WC predicts that AlB2-type NbB<sub>2</sub> (+1.2% biaxial strain in the (10-10) plane) has an electronic density of states near the Fermi level (within about 0.2 eV) of 0.366 states/eV per atom and a Fermi velocity averaged over the Fermi surface of 7.842 10⁵ m/s. LDA predicts that YCoGe (space group P63/mmc) has an electronic density of states near the Fermi level (within about 0.2 eV) of 0.874 states/eV per atom. optB88-vdW gives Hg<sub>5</sub>S<sub>3</sub>SeTe (space group R3m) a computed energy gap of 0.00 eV. GFN1-xTB (tight binding) predicts that Sn<sub>5</sub>SiGe<sub>6</sub> (space group P3m1) (-3% biaxial strain in the (0001) plane, other dimensions held) has an E<sub>strain</sub> of 24.02 meV atom⁻¹ and a mean in-plane stress σ<sub>∥</sub> (positive = tensile) of -4.931 GPa. WC predicts that Ni3Cu6Sn2Bi (space group P3m1) has an electronic density of states near the Fermi level (within about 0.4 eV) of 0.415 states/eV per atom. vdW-DF2 gives Ba<sub>2</sub>MnS<sub>3</sub> (space group Pnma) (on the lattice of Ba2ZnS3) a net magnetization of 0.83 μ_B/atom. SevenNet-l3i5 (machine-learned potential) gives Ir<sub>3</sub>Zn<sub>4</sub> (space group R-3m) a VRH shear modulus G of 50.99 GPa, a Young's modulus E in the Hill approximation of 139.8 GPa, a C<sub>11</sub> of 272.5 GPa, a C<sub>12</sub> of 156.4 GPa, a C<sub>13</sub> of 115.6 GPa and a C<sub>33</sub> of 307.7 GPa. PET-OMat-S (machine-learned potential) gives HfW<sub>2</sub>AlC<sub>2</sub> (space group P6<sub>3</sub>/mmc) a lowest zone-center optical phonon frequency (negative if imaginary) of 48.95 cm⁻¹. PET-MAD-S 1.6 (machine-learned potential) predicts that Ti5Pt3 (space group P-4m2) has a C<sub>44</sub> of 62.06 GPa, a ν<sub>H</sub> of 0.310, a longitudinal wave velocity of the polycrystalline aggregate of 4.927 km s⁻¹, a v<sub>t</sub> (polycrystal) of 2.586 km s⁻¹ and an elastic-constant Debye temperature T<sub>D</sub> of 344.8 K. r2SCAN predicts that RuCo<sub>4</sub> (space group I4/m) has a net magnetization of 1.69 μ_B/atom. PBEsol gives Ti<sub>5</sub>Mo<sub>4</sub>Ru (space group P4/mmm) an electronic density of states near the Fermi level (within about 0.2 eV) of 1.256 states/eV per atom. SevenNet-l3i5+D3(BJ) (machine-learned potential) gives bromoform (CHBr<sub>3</sub>) (space group P6<sub>3</sub>) (at 4.5 GPa) (remark: without LO-TO splitting) a highest-frequency Γ mode without LO–TO splitting of 3137 cm⁻¹. r²SCAN+rVV10 gives C26H10F4S4 (space group P21/c) a computed E<sub>g</sub>^dir of 2.231 eV. r²SCAN+D3(BJ) predicts that C<sub>28</sub>H<sub>16</sub>N<sub>2</sub> (space group C2/c) (+1.2% shear strain between [010] and [001]) has a mean nearest-neighbour (NN) spacing of 1.162 Å, a shortest C–neighbor distance in the first coordination shell of 1.080 Å and a longest C bond length in the first coordination shell of 1.431 Å. r2SCAN gives W2Mo2CrN5 (space group P3m1) (at 10 GPa) a volumetric change of -2.510 %. r2SCAN gives Pb5Sn2S7 (space group C2/m) (at 2 GPa) an a of 13.12 Å, a lattice parameter b of 5.871 Å, a c-axis length of 9.276 Å, a density of 7.036 g/cm³ and a mean nearest-neighbour (NN) spacing of 2.897 Å.